| Compound | Space group | Functional | Cell volume per atom [A^3/atom] |
|---|---|---|---|
| orthorhombic YLu2TaO7 | Cmcm, No. 63 | GGA-PBEsol | 12.6 |